Simulation summary

| compound | symmetry | system | method | calculated band gap E$_{g}$ [eV] |
|---|---|---|---|---|
| LuPb$_{2}$ (100) | I4/mmm | 5.8 Å thick layer | HISS | 0.00 |
| Y$_{4}$AgAl$_{3}$ (110) | P4/mmm | 12.6 Å thick layer | DFT-HSE06 | 0.00 |